Calculated properties

## BiCu2O2(PO4) [Pnma]
HSE06 results
calculated min. direct gap: 3.69 eV
calculated energy gap including spin-orbit interaction: 3.62 eV

## Y2AuC [P63/mmc]
r2SCAN results
Bader volume averaged over Y sites: 15.0 Å³
Bader volume averaged over Au sites: 31.5 Å³
Bader volume averaged over C sites: 20.8 Å³

## In2Sn2Te5 [C2/m]
r²SCAN+rVV10 shifted to the HSE06 gap results
zero-frequency electronic refractive index: 4.53
optical permittivity ε_opt: 20.5
index of refraction n for 589 nm light: 3.62
static electronic birefringence: 1.361
optical birefringence at 589 nm: 0.443
direct-transition absorption onset at α = 1 × 10⁴ cm⁻¹: 0.44 eV

## LaPtSb [P63/mmc]
r²SCAN+rVV10 results
E_f: -1.32 eV atom⁻¹

## PtRuO4 [Cmmm]
r2SCAN results
Pt 5d orbital occupancy per atom: 7.6
barycentre of the filled part of the Pt 5d band referenced to the Fermi energy: -4.78 eV
Ru 4d orbital occupancy per atom: 5.9
barycentre of the filled part of the Ru 4d band referenced to the Fermi energy: -3.53 eV
O 2p orbital occupancy per atom: 4.8
barycentre of the filled part of the O 2p band referenced to the Fermi energy: -5.03 eV

## Mg3AgZn2 [P4/mmm]
r2SCAN results
L* (CIELAB colour): 93
color coordinate a*: 3
CIE b*: -2
chroma (C*ab): 4

## HfNi5B2 [Immm]
r2SCAN results
N(EF): 0.39 per eV per atom

## C12S2Cl10 [C2/c]
r²SCAN+rVV10 shifted to the HSE06 gap results
zero-frequency electronic refractive index: 1.95
optical permittivity ε_opt: 3.81
index of refraction n for 589 nm light: 2.02
static electronic birefringence: 0.364
optical birefringence at 589 nm: 0.420
Abbe no.: 17